Q: What does r²SCAN give for monoclinic CoMnO₅P (C2/c)?
A: The maximum local magnetic moment is 3.27 μB, the volume magnetization μ_0M is 0.00 T and the min(E_non-FM) − E_FM is -4 meV per magnetic atom.

Task: estimate the r2SCAN+U result for orthorhombic Mo₂Al₃Li₅O₁₀ (Cmc2₁).
Answer: maximum local magnetic moment 1.55 μB, volume magnetization μ_0M 0.00 T and min(E_non-FM) − E_FM -679 meV per magnetic atom

Q: What does r²SCAN give for Gd4B3C4 (P2/m)?
A: The maximum local magnetic moment is 6.96 μB, the volume magnetization μ_0M is 2.07 T, the absolute value of the spin polarization at E_F is 8 % and the min(E_non-FM) − E_FM is 1 meV per magnetic atom.

Task: estimate the r²SCAN result for orthorhombic Ti₃Ge (Cmcm) (remark: the magnetic order is undecided).
Answer: maximum local magnetic moment 0.31 μB, volume magnetization μ_0M 0.00 T, absolute value of the spin polarization at E_F 0.0 % and min(E_non-FM) − E_FM -1 meV per magnetic atom

Task: estimate the r2SCAN+U result for tetragonal CoBeSiO₄ (I-4).
Answer: maximum local magnetic moment 2.56 μB, volume magnetization μ_0M 0.00 T and min(E_non-FM) − E_FM -3 meV per magnetic atom

Q: What does PBE give for orthorhombic GdCs₅S₄ (Pmmn)?
A: The maximum local magnetic moment is 6.90 μB, the volume magnetization μ_0M is 0.18 T and the min(E_non-FM) − E_FM is 0.0 meV per magnetic atom.

Task: estimate the r²SCAN result for monoclinic Mn₃Bi₂O₈F₂ (C2/m).
Answer: maximum local magnetic moment 2.50 μB, volume magnetization μ_0M 0.00 T and min(E_non-FM) − E_FM -4 meV per magnetic atom

Task: estimate the r²SCAN result for triclinic Cr₂PdO₄ (P-1).
Answer: maximum local magnetic moment 2.34 μB, volume magnetization μ_0M 0.00 T and min(E_non-FM) − E_FM -48.3 meV per magnetic atom